Simulation summary

ordered Hf0.6Zr0.4N in C2/m was studied in rev-vdW-DF2, where its density of states within about 0.4 eV of the Fermi level equals 0.314 states/eV per atom.

Within DFT-LDA, the (010) surface of WP2 in Cmc21 (22.2 Å film) is found to have a surface energy of 1.82 J/m2.